First-principles data

platinum(IV) sulfide (PtS2) [P-3m1], freestanding sheet, 4 layers / optB88-vdW / ionization energy 5.5 eV
InAl3N4 [P3m1], (11-20) surface, 8.0 Å film / HSEsol / ionization energy 6.1 eV